Calculated properties

r²SCAN run on MgZn7Se8 (F-43m), Ta on Mg's site, an ordered alloy finished: QTAIM charge of the Ta atom with the defect in the +3 charge state = 1.91 e, QTAIM charge of the Ta atom with the defect in the +2 charge state = 1.73 e, QTAIM charge of the Ta atom with the defect in the +1 charge state = 1.51 e